| Compound | Symmetry | Method | Volume [A^3/atom] |
|---|---|---|---|
| orthorhombic LiGa₂ | Imma | r²SCAN | 17 |